Calculated properties

IrO₆SrTe (space group P3̄1c, no. 163) | DFT (r2SCAN) | highest phonon frequency 693 cm-1 | mean phonon frequency 366 cm-1 | Debye temperature of the mean phonon frequency 701 K | widest phonon gap 100 cm-1 | zero point energy 68.0 meV/atom | isochoric specific heat at 298 K 0.335 J/(g K)
SnTaNbO6 (space group Cm), electrons | r2SCAN+SOC | Seebeck coefficient at 900 K (doping 1e+18 per cm³) -715 μV/K | Seebeck coefficient at 900 K (doping 1e+19 per cm³) -517 μV/K | Seebeck coefficient at 900 K (doping 1e+20 per cm³) -321 μV/K | Seebeck coefficient at 900 K (doping 1e+21 per cm³) -142 μV/K
RuB2 (space group Pmmn) | r2SCAN+SOC (remark: The undoped crystal's own electrons and holes change the coefficient by 10 μV/K or more up to 10²¹ per cm³ at 300 K, up to 10²¹ at 600 K and up to 10²¹ at 900 K, and the second set's often at heavier doping and lower temperature too. Those values, of which some even have their sign reversed, hang on the overlap, and on giving electrons and holes the same relaxation time. r2SCAN can close a real gap. HSE06 gives these bands no gap) | undoped conductivity over relaxation time (a, 300 K) 210 ×10¹⁸ per Ω m s | undoped conductivity over relaxation time (a, 600 K) 220 ×10¹⁸ per Ω m s | undoped conductivity over relaxation time (a, 900 K) 220 ×10¹⁸ per Ω m s | undoped conductivity over relaxation time (b, 300 K) 370 ×10¹⁸ per Ω m s | undoped conductivity over relaxation time (b, 600 K) 370 ×10¹⁸ per Ω m s | undoped conductivity over relaxation time (b, 900 K) 370 ×10¹⁸ per Ω m s
S₃Sc₂ (space group C2/c, no. 15), positive charge carriers (holes) | r2SCAN+SOC | Seebeck coefficient at 900 K (doping 1e+18 per cm³) 708 μV/K | Seebeck coefficient at 900 K (doping 1e+19 per cm³) 514 μV/K | Seebeck coefficient at 900 K (doping 1e+20 per cm³) 325 μV/K | Seebeck coefficient at 900 K (doping 1e+21 per cm³) 170 μV/K